Simulation summary

formula	space group	system	theory	calculated smallest direct gap [eV]
Ca3Se4Sn(110) surface	#123	5.9 Å thin film	LDA	1.784